When the complex formed by a W dopant on a Hf site and an O interstitial in HZO (HfZrO4) in Pc, no. 7 (polar o-phase, alternating Hf/Zr (001) layers, q = +2, 3-coordinate O site, defect point group C1) is calculated with RPBE at r2SCAN's lattice, the O–O bond length at the defect is 1.448 Å.